First-principles data

PbLa2SnO6 (space group R3) / MACE-MPA-0+D3(BJ) (machine-learned potential) / isotropic shear modulus μ (Hill approximation) 33.18 GPa / Young's modulus E in the Hill approximation 87.06 GPa / elastic stiffness constant C11 176.0 GPa / elastic stiffness constant C12 92.02 GPa / elastic stiffness constant C13 53.83 GPa / elastic stiffness constant C33 65.05 GPa
AgFeKF6 (space group C2) / PET-OMat-S (machine-learned potential) / isotropic shear modulus μ (Hill approximation) 14.34 GPa / Young's modulus E in the Hill approximation 36.81 GPa / Poisson's ratio (Hill) 0.284 / isotropic aggregate VP 3.772 km/s / S-wave velocity of the polycrystalline material 2.073 km/s / elastic-constant Debye temperature TD 264.9 K